{"compound": "GeSi2", "space_group": "P3m1", "system": "Bi substituting for Ge (site 1 of 4), 1 in 12", "method": "DFT (PBEsol)", "remark": "doubtful: it includes the strain energy of another functional's geometry", "ΔE_sub [eV]": 1.56}
{"compound": "MgRuSn4", "space_group": "I4/mcm", "system": "Pt substituting for Ru, 1 in 4", "method": "r2SCAN meta-GGA", "remark": "doubtful: it includes the strain energy of another functional's geometry", "ΔE_sub [eV]": 0.44}